Relaxed structures from a DFT study of Fe on Pt's site in free-standing monolayer 1T-PtS2

They can include metastable forms and reference structures, such as a clean host or a free molecule. Learned potentials proposed many of the starting structures, and made any amorphous part.

A slab (FePt24S50, charge +1, net moment 1 μB), relaxed in HSE06:
75
Lattice="17.6268 0 0 -8.8134 15.2653 0 0 0 18" pbc="T T F"
S 1.736 1.034 7.825
S 5.276 1.012 7.774
S 8.815 1.003 7.773
S 12.357 1.002 7.772
S 15.906 0.992 7.795
S 0.011 4.093 7.77
S 3.53 4.086 7.764
S 7.057 4.066 7.752
S 10.591 4.063 7.759
S 14.125 4.062 7.772
S -1.756 7.132 7.788
S 1.758 7.135 7.79
S 5.284 7.126 7.767
S 8.821 7.122 7.753
S 12.352 7.13 7.774
S -3.526 10.187 7.79
S -0.006 10.18 7.8
S 3.513 10.176 7.791
S 7.04 10.167 7.766
S 10.574 10.192 7.775
S -5.299 13.237 7.783
S -1.771 13.226 7.79
S 1.759 13.219 7.788
S 5.273 13.209 7.772
S 8.784 13.246 7.824
Pt 3.518 0.014 9.007
Pt 7.046 0.002 9.002
Pt 12.349 3.047 8.987
Pt -1.746 3.052 8.994
Pt 1.781 3.082 8.999
Pt 5.297 3.06 8.984
Pt 8.821 3.05 8.982
Pt -3.521 6.102 8.998
Pt 0.002 6.116 9.014
Pt 3.531 6.115 9
Pt 7.057 6.103 8.978
Pt 10.583 6.102 8.982
Pt 8.811 9.149 8.985
Pt -1.769 9.163 9.018
Pt 1.757 9.162 9.022
Pt 5.283 9.151 9
Pt 12.334 9.163 9.002
Pt -3.535 12.218 9.015
Pt -0.007 12.215 9.018
Pt 3.517 12.205 9.016
Pt 7.033 12.183 9.001
Pt 10.56 12.214 9.008
Fe -8.81 15.263 9.003
Pt 1.768 15.263 8.998
Pt 5.296 15.251 8.995
S 0.03 2.019 10.176
S 7.055 2.046 10.212
S 10.584 2.039 10.211
S 14.113 2.029 10.219
S 3.541 2.057 10.229
S -1.761 5.075 10.225
S 1.773 5.098 10.234
S 5.301 5.09 10.209
S 8.819 5.085 10.201
S 12.339 5.079 10.211
S -3.539 8.135 10.227
S -0.007 8.143 10.247
S 3.529 8.139 10.233
S 7.056 8.13 10.21
S 10.569 8.134 10.212
S -5.311 11.203 10.229
S -1.777 11.202 10.242
S 1.756 11.199 10.248
S 5.284 11.179 10.236
S 8.802 11.172 10.23
S 7.078 14.23 10.176
S -7.089 14.272 10.212
S -3.543 14.264 10.229
S -0.001 14.262 10.227
S 3.537 14.253 10.227

A slab (FePt24S50, charge +2, net moment 2 μB), relaxed in HSE06:
75
Lattice="17.6268 0 0 -8.8134 15.2653 0 0 0 18" pbc="T T F"
S 10.567 4.055 7.747
S 8.795 7.123 7.748
S 5.29 13.231 7.748
S 1.735 1.001 7.785
S 5.266 1.01 7.794
S 8.804 1.01 7.776
S 12.357 1.002 7.752
S 15.906 1 7.763
S 0.011 4.065 7.781
S 3.509 4.055 7.794
S 7.035 4.062 7.77
S 14.134 4.052 7.763
S -1.735 7.121 7.779
S 1.758 7.115 7.788
S 5.277 7.119 7.776
S 12.348 7.129 7.835
S -3.514 10.202 7.78
S 0.005 10.18 7.774
S 3.521 10.177 7.762
S 7.047 10.2 7.753
S 10.576 10.214 7.765
S -5.287 13.241 7.781
S -1.773 13.229 7.789
S 1.761 13.225 7.763
S 8.82 13.274 7.763
Fe 0 0.001 9.006
Pt 3.513 0.002 9.02
Pt 7.045 0.001 9.008
Pt -1.75 3.033 9
Pt 1.759 3.04 9.02
Pt 8.807 3.045 8.989
Pt 12.341 3.037 8.967
Pt 5.285 3.051 9.013
Pt -3.505 6.092 8.983
Pt 0.011 6.099 9.015
Pt 3.523 6.1 9.008
Pt 7.041 6.104 8.99
Pt 10.556 6.094 8.964
Pt -5.29 9.183 8.984
Pt -1.746 9.168 8.998
Pt 1.767 9.159 8.997
Pt 5.29 9.166 8.983
Pt 8.801 9.168 8.969
Pt -7.062 12.233 9.001
Pt -3.526 12.225 9.016
Pt 0.002 12.215 8.997
Pt 3.528 12.213 8.983
Pt 7.054 12.225 8.98
Pt 1.769 15.263 8.983
Pt 5.301 15.262 8.981
S -0.006 1.995 10.244
S 7.054 2.04 10.23
S 10.585 2.036 10.203
S 14.095 2.028 10.215
S -1.765 5.064 10.221
S 1.764 5.07 10.239
S 5.294 5.088 10.23
S 8.811 5.087 10.205
S 12.331 5.07 10.18
S -3.521 8.143 10.184
S 0.006 8.143 10.232
S 3.536 8.146 10.213
S 7.056 8.148 10.204
S 10.556 8.143 10.18
S -5.31 11.204 10.222
S -1.758 11.198 10.232
S 1.772 11.199 10.216
S 5.303 11.207 10.202
S 8.804 11.192 10.216
S -7.088 14.262 10.244
S -3.54 14.258 10.24
S 0.01 14.254 10.213
S 3.544 14.254 10.202
S 7.075 14.261 10.221
S 3.525 2.035 10.253

A slab (FePt24S50, charge -1, net moment 1 μB), relaxed in r2SCAN+rVV10:
75
Lattice="17.6178 0 0 -8.8089 15.2574 0 0 0 18" pbc="T T F"
S -1.765 7.113 7.746
S 1.766 7.113 7.747
S -3.532 10.172 7.746
S 0 10.172 7.738
S 3.532 10.172 7.745
S -1.766 13.23 7.746
S 1.766 13.23 7.745
S 1.711 0.989 7.792
S 5.281 1.022 7.76
S 8.809 1.024 7.761
S 12.337 1.021 7.758
S 15.908 0.988 7.791
S 0.001 4.054 7.757
S 3.526 4.063 7.76
S 7.047 4.069 7.773
S 10.571 4.069 7.772
S 14.093 4.063 7.759
S 5.291 7.116 7.761
S 8.809 7.12 7.772
S 12.327 7.117 7.761
S 7.053 10.172 7.758
S 10.566 10.173 7.759
S -5.299 13.231 7.756
S 5.299 13.231 7.755
S 8.81 13.283 7.791
Fe 0 0.001 9.002
Pt 3.495 0 9.003
Pt 7.041 0 9.001
Pt 10.577 0 9
Pt 14.123 0 9.001
Pt -1.748 3.028 9.002
Pt 1.748 3.028 9.003
Pt 5.278 3.047 9.012
Pt 12.34 3.047 9.011
Pt 8.809 3.05 9.015
Pt -3.52 6.098 9
Pt 0 6.095 8.99
Pt 3.521 6.098 9.001
Pt 7.046 6.104 9.016
Pt 10.572 6.104 9.015
Pt -5.288 9.16 9
Pt -1.763 9.154 8.985
Pt 1.763 9.154 8.985
Pt 5.288 9.16 9
Pt 8.809 9.163 9.011
Pt -7.061 12.23 9.002
Pt -3.53 12.21 8.99
Pt 0 12.208 8.985
Pt 3.531 12.21 8.989
Pt 7.061 12.23 9
S 0 1.976 10.214
S 3.511 2.027 10.248
S 14.107 2.026 10.246
S -1.756 5.086 10.243
S 1.756 5.087 10.244
S -3.517 8.141 10.24
S 0 8.138 10.228
S 3.518 8.141 10.24
S -5.282 11.193 10.243
S -1.761 11.189 10.228
S 1.762 11.189 10.227
S 5.283 11.194 10.241
S 8.809 11.204 10.246
S -3.526 14.236 10.243
S 0.001 14.234 10.239
S 3.527 14.236 10.241
S -7.099 14.27 10.214
S 7.098 14.27 10.212
S 7.044 2.027 10.255
S 10.575 2.027 10.254
S 5.278 5.086 10.255
S 8.809 5.086 10.262
S 12.341 5.085 10.254
S 7.043 8.144 10.254
S 10.575 8.144 10.255

A slab (FePt24S50, charge -1, net moment 5 μB), relaxed in r2SCAN+rVV10:
75
Lattice="17.6178 0 0 -8.8089 15.2574 0 0 0 18" pbc="T T F"
S 1.809 1.045 7.706
S 15.808 1.044 7.71
S 3.525 4.068 7.75
S 0 10.172 7.75
S 8.808 13.162 7.703
S 5.283 1.018 7.751
S 8.809 1.021 7.752
S 12.336 1.017 7.754
S 0 4.063 7.759
S 7.049 4.069 7.756
S 10.57 4.069 7.757
S 14.094 4.067 7.752
S -1.764 7.117 7.753
S 1.764 7.118 7.754
S 5.29 7.118 7.752
S 8.81 7.119 7.757
S 12.329 7.118 7.752
S -3.527 10.172 7.754
S 3.527 10.172 7.755
S 7.049 10.172 7.752
S 10.569 10.172 7.752
S -5.29 13.225 7.759
S -1.764 13.225 7.754
S 1.764 13.226 7.756
S 5.29 13.226 7.762
Pt 3.512 0 8.998
Pt 7.043 0 8.998
Pt 10.575 0 9
Pt 14.105 0 9.003
Pt -1.756 3.043 8.999
Pt 1.757 3.043 8.996
Pt 5.282 3.049 8.997
Pt 12.337 3.049 9
Pt 8.809 3.051 9.002
Pt -3.521 6.1 8.999
Pt 0 6.099 8.998
Pt 3.522 6.1 8.998
Pt 7.047 6.103 9.002
Pt 10.572 6.103 9.003
Pt -5.287 9.157 9
Pt -1.762 9.154 8.996
Pt 1.762 9.154 8.997
Pt 5.288 9.158 9
Pt 8.81 9.158 9
Pt -7.052 12.213 8.999
Pt -3.527 12.208 8.999
Pt 0 12.207 8.997
Pt 3.528 12.208 9.002
Pt 7.052 12.214 9.001
Fe 8.808 15.246 9
S 3.518 2.032 10.236
S 7.045 2.031 10.243
S 10.573 2.031 10.245
S 14.1 2.032 10.24
S -1.759 5.085 10.246
S 1.76 5.085 10.245
S 5.282 5.085 10.243
S 8.809 5.085 10.249
S 12.336 5.085 10.245
S -3.519 8.14 10.247
S 0 8.138 10.241
S 3.52 8.139 10.247
S 7.046 8.14 10.245
S 10.573 8.14 10.245
S -5.286 11.191 10.246
S -1.761 11.188 10.242
S 1.761 11.188 10.243
S 5.287 11.191 10.248
S 8.81 11.193 10.239
S -3.526 14.24 10.245
S 0 14.236 10.247
S 3.525 14.239 10.248
S 0.001 2.089 10.288
S -6.996 14.21 10.294
S 6.996 14.21 10.297

A slab (FePt24S50, charge -1, net moment 3 μB), relaxed in r2SCAN+rVV10:
75
Lattice="17.6178 0 0 -8.8089 15.2574 0 0 0 18" pbc="T T F"
S 15.771 1.066 7.642
S 12.329 1.016 7.742
S 0.006 4.058 7.745
S 14.094 4.072 7.742
S -1.766 7.117 7.748
S 1.766 7.116 7.747
S -0.001 10.172 7.746
S 3.529 10.17 7.747
S 1.762 13.228 7.748
S 5.296 13.223 7.743
S 1.738 0.988 7.788
S 5.273 1.018 7.765
S 8.806 1.023 7.755
S 3.528 4.064 7.759
S 7.044 4.068 7.767
S 10.564 4.073 7.757
S 5.29 7.117 7.758
S 8.808 7.123 7.767
S 12.326 7.12 7.755
S -3.53 10.176 7.761
S 7.053 10.169 7.758
S 10.563 10.183 7.765
S -5.294 13.229 7.786
S -1.769 13.226 7.761
S 8.821 13.254 7.782
Pt 7.042 0 9.006
Pt 10.576 0 8.995
Pt 14.113 0.006 8.97
Pt 1.753 3.035 9
Pt 5.278 3.048 9.013
Pt 12.336 3.049 8.988
Pt 15.861 3.031 8.97
Pt 8.808 3.051 9.007
Pt -3.521 6.099 8.996
Pt 0 6.095 8.988
Pt 3.521 6.099 9
Pt 7.046 6.104 9.01
Pt 10.571 6.104 9.007
Pt -5.288 9.16 9.006
Pt -1.762 9.153 8.994
Pt 1.763 9.154 8.99
Pt 5.287 9.158 9
Pt 8.808 9.163 9.012
Pt -7.052 12.227 9.03
Pt -3.527 12.208 9.014
Pt 0.001 12.206 8.994
Pt 3.531 12.209 8.987
Pt 7.056 12.221 8.998
Fe -8.808 15.255 8.997
Pt -5.304 15.251 9.03
S -0.012 1.999 10.213
S 10.578 2.031 10.24
S 14.104 2.028 10.214
S -1.754 5.074 10.236
S 1.756 5.087 10.241
S 12.339 5.081 10.241
S -3.518 8.138 10.246
S 0.001 8.134 10.233
S 3.519 8.14 10.242
S -1.755 11.185 10.245
S 1.765 11.189 10.233
S 5.281 11.194 10.24
S 0.003 14.235 10.246
S 3.537 14.239 10.235
S 7.073 14.269 10.208
S 3.513 2.035 10.256
S 7.047 2.03 10.253
S 5.28 5.087 10.253
S 8.809 5.086 10.255
S 7.043 8.142 10.253
S 10.574 8.141 10.253
S -5.286 11.187 10.259
S 8.803 11.199 10.255
S -3.52 14.241 10.259
S -6.964 14.193 10.358

A slab (FePt24S50, charge -1, net moment 1 μB), relaxed in HSE06:
75
Lattice="17.6268 0 0 -8.8134 15.2653 0 0 0 18" pbc="T T F"
S 1.725 0.997 7.8
S 5.285 1.023 7.779
S 8.814 1.025 7.781
S 12.342 1.022 7.779
S 15.902 0.997 7.8
S 0 4.056 7.777
S 3.529 4.066 7.778
S 7.052 4.071 7.794
S 10.575 4.071 7.794
S 14.098 4.066 7.779
S -1.767 7.117 7.766
S 1.767 7.117 7.766
S 5.295 7.12 7.781
S 8.814 7.123 7.794
S 12.332 7.12 7.781
S -3.534 10.177 7.766
S 0 10.177 7.756
S 3.534 10.177 7.766
S 7.056 10.176 7.779
S 10.571 10.176 7.779
S -5.301 13.238 7.777
S -1.767 13.237 7.766
S 1.767 13.237 7.766
S 5.301 13.238 7.777
S 8.813 13.274 7.8
Fe 0 0 9
Pt 3.5 0 9
Pt 7.045 0 9
Pt 10.582 0 9
Pt 14.127 0 9.001
Pt -1.75 3.031 9
Pt 1.75 3.031 9
Pt 5.281 3.049 9.011
Pt 12.346 3.049 9.011
Pt 8.814 3.052 9.016
Pt -3.522 6.101 9
Pt 0 6.099 8.989
Pt 3.523 6.101 9
Pt 7.05 6.107 9.016
Pt 10.577 6.107 9.016
Pt -5.291 9.164 9
Pt -1.764 9.159 8.984
Pt 1.764 9.159 8.984
Pt 5.291 9.164 9
Pt 8.814 9.167 9.011
Pt -7.064 12.234 9
Pt -3.532 12.216 8.989
Pt 0 12.214 8.984
Pt 3.532 12.216 8.989
Pt 7.064 12.234 9.001
S 0 1.992 10.201
S 3.512 2.028 10.224
S 7.047 2.028 10.234
S 10.58 2.028 10.234
S 14.115 2.028 10.224
S -1.757 5.089 10.222
S 1.757 5.089 10.222
S 5.28 5.089 10.234
S 8.814 5.088 10.244
S 12.347 5.089 10.234
S -3.519 8.145 10.219
S 0 8.143 10.206
S 3.519 8.145 10.219
S 7.046 8.148 10.234
S 10.581 8.149 10.234
S -5.285 11.199 10.222
S -1.762 11.194 10.206
S 1.762 11.194 10.206
S 5.285 11.199 10.222
S 8.814 11.209 10.224
S -3.528 14.243 10.222
S 0 14.24 10.219
S 3.528 14.243 10.222
S -7.089 14.269 10.201
S 7.088 14.269 10.201

A slab (FePt24S50, charge -1, net moment 5 μB), relaxed in HSE06:
75
Lattice="17.6268 0 0 -8.8134 15.2653 0 0 0 18" pbc="T T F"
S 1.822 1.051 7.721
S 15.803 1.051 7.723
S 8.813 13.159 7.721
S 5.29 1.02 7.77
S 8.814 1.022 7.774
S 12.337 1.02 7.773
S -0.001 4.067 7.779
S 3.53 4.072 7.769
S 7.054 4.072 7.778
S 10.574 4.072 7.779
S 14.097 4.071 7.772
S -1.765 7.121 7.772
S 1.765 7.121 7.772
S 5.293 7.122 7.774
S 8.814 7.121 7.779
S 12.334 7.121 7.774
S -3.529 10.176 7.773
S 0 10.177 7.768
S 3.529 10.177 7.775
S 7.052 10.173 7.773
S 10.574 10.173 7.772
S -5.292 13.231 7.78
S -1.764 13.233 7.773
S 1.765 13.233 7.775
S 5.291 13.231 7.784
Pt 3.519 0 8.998
Pt 7.048 0 8.999
Pt 10.579 0 9
Pt 14.107 0 9.002
Pt -1.76 3.048 8.999
Pt 1.76 3.048 8.996
Pt 5.285 3.051 8.998
Pt 8.814 3.052 9.004
Pt 12.342 3.051 9
Pt -3.524 6.104 8.999
Pt 0 6.103 8.997
Pt 3.524 6.104 8.998
Pt 7.051 6.106 9.004
Pt 10.577 6.106 9.004
Pt -5.289 9.162 8.999
Pt -1.763 9.159 8.994
Pt 1.763 9.159 8.995
Pt 5.29 9.162 9.001
Pt 8.814 9.162 9
Pt -7.054 12.216 8.999
Pt -3.528 12.214 8.999
Pt 0 12.212 8.995
Pt 3.528 12.213 9.002
Pt 7.053 12.216 9.001
Fe 8.813 15.262 9
S 3.522 2.033 10.215
S 7.049 2.032 10.225
S 10.578 2.032 10.226
S 14.105 2.034 10.218
S -1.761 5.092 10.225
S 1.761 5.091 10.224
S 5.284 5.088 10.224
S 8.814 5.088 10.231
S 12.343 5.089 10.226
S -3.521 8.144 10.225
S 0 8.144 10.219
S 3.521 8.144 10.225
S 7.049 8.144 10.226
S 10.579 8.144 10.226
S -5.285 11.194 10.227
S -1.761 11.193 10.22
S 1.76 11.193 10.221
S 5.285 11.194 10.229
S 8.814 11.198 10.219
S -3.524 14.245 10.226
S -0.001 14.242 10.226
S 3.523 14.244 10.229
S 0.001 2.105 10.274
S -6.989 14.212 10.277
S 6.99 14.212 10.279

A slab (FePt24S50, charge -1, net moment 3 μB), relaxed in HSE06:
75
Lattice="17.6268 0 0 -8.8134 15.2653 0 0 0 18" pbc="T T F"
S 15.758 1.079 7.654
S 1.76 0.998 7.8
S 5.282 1.022 7.783
S 8.811 1.024 7.776
S 12.329 1.019 7.762
S 0.006 4.063 7.765
S 3.532 4.067 7.78
S 7.049 4.071 7.789
S 10.567 4.076 7.778
S 14.096 4.078 7.762
S -1.767 7.121 7.767
S 1.768 7.119 7.766
S 5.294 7.12 7.779
S 8.812 7.125 7.789
S 12.332 7.123 7.776
S -3.531 10.18 7.779
S 0 10.177 7.763
S 3.532 10.174 7.766
S 7.057 10.173 7.78
S 10.569 10.18 7.783
S -5.294 13.234 7.808
S -1.768 13.233 7.779
S 1.763 13.235 7.767
S 5.298 13.228 7.765
S 8.829 13.242 7.799
Fe 0 0 8.998
Pt 7.047 0 9.005
Pt 10.58 0 8.996
Pt 14.112 0.007 8.969
Pt 1.756 3.041 9
Pt 15.864 3.04 8.969
Pt 5.283 3.05 9.013
Pt 8.812 3.053 9.009
Pt 12.34 3.052 8.988
Pt -3.524 6.103 8.996
Pt 0.001 6.1 8.987
Pt 3.524 6.103 9
Pt 7.049 6.107 9.012
Pt 10.576 6.107 9.009
Pt -5.289 9.163 9.005
Pt -1.762 9.158 8.992
Pt 1.764 9.158 8.988
Pt 5.29 9.162 9
Pt 8.813 9.165 9.013
Pt -7.05 12.225 9.031
Pt -3.526 12.213 9.013
Pt 0.002 12.212 8.992
Pt 3.531 12.215 8.987
Pt 7.058 12.224 8.999
Pt -5.299 15.258 9.031
S -0.015 2.023 10.2
S 3.516 2.037 10.235
S 7.051 2.03 10.234
S 10.582 2.032 10.222
S 14.108 2.031 10.192
S -1.755 5.085 10.217
S 1.756 5.092 10.22
S 5.282 5.091 10.234
S 8.814 5.088 10.237
S 12.345 5.085 10.222
S -3.518 8.143 10.225
S 0.002 8.14 10.211
S 3.52 8.145 10.22
S 7.046 8.146 10.234
S 10.58 8.144 10.234
S -5.283 11.187 10.239
S -1.753 11.189 10.223
S 1.765 11.194 10.211
S 5.282 11.198 10.22
S 8.807 11.202 10.234
S -3.516 14.246 10.239
S 0.003 14.241 10.225
S 3.532 14.243 10.217
S 7.055 14.267 10.199
S -6.945 14.187 10.346

A slab (FePt24S50, charge -2), relaxed in r2SCAN+rVV10:
75
Lattice="17.6178 0 0 -8.8089 15.2574 0 0 0 18" pbc="T T F"
S -1.769 7.108 7.737
S 1.77 7.109 7.738
S -3.538 10.17 7.737
S 0 10.172 7.722
S 3.538 10.17 7.736
S -1.768 13.237 7.737
S 1.768 13.236 7.735
S 1.694 0.979 7.804
S 5.288 1.03 7.761
S 8.809 1.033 7.762
S 12.33 1.029 7.757
S 15.924 0.98 7.798
S 0.002 4.048 7.755
S 3.534 4.065 7.763
S 7.051 4.071 7.785
S 10.567 4.071 7.783
S 14.083 4.065 7.759
S 5.299 7.112 7.763
S 8.809 7.116 7.784
S 12.32 7.113 7.763
S 7.057 10.163 7.76
S 10.562 10.163 7.76
S -5.304 13.234 7.754
S 5.305 13.234 7.75
S 8.81 13.302 7.8
Fe 0.001 0 8.998
Pt 3.488 0 9.004
Pt 7.042 0 9
Pt 10.576 0 8.998
Pt 14.131 0 8.998
Pt -1.744 3.021 9.001
Pt 1.745 3.021 9.004
Pt 5.275 3.045 9.022
Pt 12.344 3.045 9.018
Pt 8.809 3.05 9.028
Pt -3.521 6.098 9
Pt 0 6.091 8.982
Pt 3.521 6.099 9.001
Pt 7.046 6.104 9.029
Pt 10.572 6.104 9.028
Pt -5.287 9.159 9
Pt -1.763 9.154 8.972
Pt 1.763 9.154 8.972
Pt 5.288 9.159 9
Pt 8.809 9.167 9.021
Pt -7.065 12.237 9.002
Pt -3.534 12.212 8.981
Pt 0 12.208 8.971
Pt 3.535 12.212 8.978
Pt 7.066 12.237 8.999
S -0.001 1.959 10.205
S 14.112 2.023 10.247
S -1.753 5.098 10.243
S 1.753 5.1 10.246
S -3.51 8.145 10.237
S 0 8.143 10.217
S 3.511 8.146 10.237
S -5.27 11.19 10.244
S -1.757 11.187 10.216
S 1.759 11.188 10.215
S 5.27 11.191 10.242
S 8.809 11.21 10.249
S -3.517 14.227 10.244
S 0.001 14.226 10.236
S 3.519 14.228 10.239
S -7.112 14.277 10.206
S 7.113 14.278 10.201
S 3.506 2.024 10.252
S 7.043 2.022 10.264
S 10.577 2.021 10.262
S 5.272 5.088 10.264
S 8.81 5.086 10.278
S 12.347 5.087 10.263
S 7.039 8.149 10.263
S 10.579 8.148 10.264

A slab (FePt24S50, charge -2, net moment 4 μB), relaxed in r2SCAN+rVV10:
75
Lattice="17.6178 0 0 -8.8089 15.2574 0 0 0 18" pbc="T T F"
S 12.335 1.02 7.748
S 1.823 1.064 7.708
S 15.799 1.056 7.697
S 0.002 4.075 7.746
S 3.541 4.075 7.747
S 14.086 4.07 7.745
S -1.767 7.12 7.746
S 1.77 7.121 7.749
S 5.3 7.112 7.748
S -0.002 10.175 7.742
S 1.765 13.23 7.748
S 8.803 13.151 7.725
S 5.282 1.022 7.755
S 8.809 1.026 7.751
S 7.051 4.069 7.761
S 10.57 4.069 7.76
S 8.811 7.116 7.763
S 12.322 7.115 7.75
S -3.534 10.172 7.752
S 3.53 10.167 7.752
S 7.053 10.154 7.752
S 10.563 10.165 7.757
S -5.3 13.229 7.77
S -1.769 13.231 7.751
S 5.29 13.222 7.757
Pt 3.505 0.003 9.004
Pt 7.044 0.001 9.001
Pt 10.576 -0.001 8.998
Pt -1.749 3.044 8.988
Pt 8.812 3.048 9.008
Pt 12.34 3.047 8.999
Pt 1.759 3.052 8.994
Pt 5.282 3.05 9.003
Pt -3.521 6.102 8.997
Pt 0.001 6.102 8.991
Pt 3.525 6.107 8.999
Pt 7.049 6.1 9.008
Pt 10.573 6.1 9.009
Pt -5.287 9.155 9.003
Pt -1.763 9.156 8.991
Pt 1.761 9.157 8.992
Pt 5.284 9.151 9.002
Pt 8.809 9.156 9.009
Pt -3.529 12.209 9
Pt -0.001 12.209 8.991
Pt 3.528 12.207 8.995
Pt 7.052 12.206 9.003
Pt 10.559 12.213 9.01
Fe -8.802 15.255 8.996
Pt 5.306 15.254 8.993
S 3.519 2.034 10.239
S 10.579 2.025 10.248
S 14.11 2.027 10.227
S -1.753 5.091 10.242
S 1.757 5.104 10.249
S 5.28 5.089 10.248
S 12.344 5.084 10.247
S -3.513 8.142 10.249
S -0.001 8.141 10.238
S -1.76 11.188 10.24
S 1.76 11.189 10.239
S -3.526 14.237 10.249
S 0.001 14.231 10.248
S 3.529 14.235 10.242
S 7.045 2.027 10.251
S 0.007 2.103 10.269
S 8.812 5.082 10.258
S 3.51 8.145 10.253
S 7.04 8.136 10.251
S 10.578 8.137 10.253
S -5.276 11.188 10.253
S 5.268 11.183 10.253
S 8.808 11.183 10.252
S -6.988 14.201 10.303
S 6.992 14.195 10.284

A slab (FePt24S50, charge -2, net moment 2 μB), relaxed in r2SCAN+rVV10:
75
Lattice="17.6178 0 0 -8.8089 15.2574 0 0 0 18" pbc="T T F"
S 12.321 1.031 7.739
S 15.786 1.058 7.679
S 0.002 4.058 7.745
S 14.078 4.071 7.74
S -1.769 7.115 7.746
S 1.769 7.113 7.744
S 0.001 10.171 7.74
S 3.534 10.169 7.743
S 1.762 13.233 7.745
S 5.296 13.227 7.743
S 1.729 0.978 7.811
S 5.278 1.022 7.769
S 8.808 1.034 7.751
S 3.535 4.064 7.764
S 7.042 4.07 7.776
S 10.561 4.074 7.762
S 5.293 7.115 7.762
S 8.805 7.123 7.775
S 12.317 7.112 7.75
S -3.531 10.169 7.759
S 7.057 10.164 7.762
S 10.562 10.176 7.768
S -5.288 13.225 7.781
S -1.763 13.231 7.759
S 8.826 13.268 7.807
Fe 0.001 -0.001 9
Pt 7.05 -0.001 9.009
Pt 10.568 0.001 8.997
Pt 14.115 0.007 8.975
Pt 1.748 3.027 9.003
Pt 5.278 3.046 9.021
Pt 15.86 3.03 8.976
Pt 8.806 3.051 9.015
Pt 12.332 3.052 8.997
Pt -3.525 6.105 8.997
Pt 0 6.094 8.985
Pt 3.521 6.098 9.003
Pt 7.045 6.105 9.02
Pt 10.57 6.105 9.015
Pt -5.283 9.152 9.009
Pt -1.76 9.152 8.992
Pt 1.765 9.153 8.986
Pt 5.288 9.159 9.002
Pt 8.81 9.164 9.02
Pt -7.051 12.227 9.027
Pt -3.523 12.206 9.009
Pt 0.003 12.206 8.992
Pt 3.532 12.211 8.984
Pt 7.062 12.23 9
Pt -5.305 15.25 9.029
S -0.016 1.985 10.193
S 10.573 2.027 10.247
S 14.099 2.031 10.224
S -1.752 5.08 10.237
S 1.752 5.094 10.243
S 12.34 5.088 10.247
S 0.005 8.133 10.231
S 3.516 8.142 10.244
S -1.752 11.184 10.244
S 1.768 11.187 10.23
S 5.274 11.194 10.242
S 3.533 14.235 10.236
S 7.083 14.28 10.189
S 3.513 2.03 10.26
S 7.047 2.025 10.261
S 5.276 5.088 10.262
S 8.809 5.086 10.267
S -3.508 8.145 10.256
S 7.041 8.145 10.262
S 10.579 8.143 10.261
S -5.268 11.188 10.265
S 8.807 11.201 10.259
S -6.981 14.202 10.321
S -3.512 14.226 10.267
S 0.001 14.223 10.256

A slab (FePt24S50, charge -2, net moment 6 μB), relaxed in r2SCAN+rVV10:
75
Lattice="17.6178 0 0 -8.8089 15.2574 0 0 0 18" pbc="T T F"
S 1.81 1.043 7.708
S 15.807 1.049 7.701
S -1.748 7.117 7.736
S 1.764 7.114 7.744
S 5.278 7.12 7.736
S 0.013 10.176 7.735
S 3.516 10.179 7.738
S 1.767 13.172 7.714
S 8.811 13.166 7.702
S 5.285 1.019 7.753
S 8.812 1.026 7.76
S 12.334 1.024 7.76
S 0 4.059 7.76
S 3.527 4.061 7.752
S 7.054 4.068 7.765
S 10.571 4.068 7.772
S 14.093 4.067 7.758
S 8.808 7.118 7.771
S 12.332 7.119 7.768
S -3.527 10.172 7.753
S 7.053 10.172 7.752
S 10.571 10.172 7.755
S -5.289 13.226 7.76
S -1.762 13.226 7.751
S 5.291 13.227 7.758
Pt 3.516 0 9
Pt 7.046 0 9.001
Pt 10.576 -0.001 9
Pt 14.104 -0.001 9
Pt -1.757 3.043 9.003
Pt 1.758 3.042 9
Pt 5.286 3.049 9.003
Pt 8.814 3.047 9.014
Pt 12.336 3.047 9.009
Pt -3.513 6.107 9.006
Pt -0.002 6.097 8.996
Pt 3.525 6.098 8.995
Pt 7.039 6.112 9.009
Pt 10.573 6.103 9.015
Pt -1.769 9.145 8.991
Pt 5.295 9.149 8.995
Pt -5.283 9.159 9.007
Pt 1.765 9.153 8.986
Pt 8.808 9.16 9.005
Pt -7.051 12.215 9.001
Pt -3.525 12.208 8.998
Pt 0.005 12.208 8.987
Pt 3.525 12.209 8.992
Pt 7.051 12.214 8.998
Fe 8.791 15.255 8.997
S 3.519 2.03 10.241
S 14.1 2.03 10.242
S -1.756 5.084 10.25
S 1.761 5.084 10.246
S 5.279 5.087 10.248
S -0.002 8.138 10.229
S 3.524 8.137 10.235
S -5.283 11.195 10.249
S -1.757 11.188 10.236
S 1.761 11.188 10.229
S 5.284 11.19 10.243
S 8.808 11.198 10.24
S -3.524 14.237 10.248
S 0.003 14.23 10.24
S 3.526 14.232 10.241
S 7.046 2.03 10.251
S 0.003 2.089 10.296
S 10.576 2.085 10.285
S 8.821 5.081 10.265
S 12.324 5.077 10.262
S -3.529 8.137 10.264
S 7.06 8.14 10.264
S 10.57 8.141 10.257
S -7 14.215 10.292
S 6.998 14.207 10.299
